With DFT (r2SCAN), we obtain for ordered SrGeSe0.5S1.5 [P2_1] a volume of 24.7 Å³ per atom.